Simulation summary

We ran r²SCAN on the fcc Rh(111) / 3 atomic planes of N-terminated rock-salt TiN(111) / fcc Rh(111) junction (listed from the bottom up, matched at 9:7:9 surface cells, strained by up to 1.2%, each crystal's close-packed rows turned from the last one's by 19° then 19°, the two leads aligned) (remark: this method missed its lab check; an idealized interface; it has moments that may be an artifact) and found that its work of adhesion per unit area between the lower rhodium crystal and TiN is 2.73 J m-2.
We ran r²SCAN on the bcc Mo(001) / Cu-terminated θ-CuAl2(001) junction (listed from the bottom up, matched at 4:1 surface cells, strained by up to 2.5%, each crystal's close-packed rows turned from the last one's by 45°) (remark: this method missed its lab check; an idealized interface; the two crystals' first layers interlock; a layer is distorted or partly rebuilt; it has moments that may be an artifact; a lower structure may exist) and found that its work of adhesion between the lower Mo and the upper CuAl2 is 4.86 J m-2.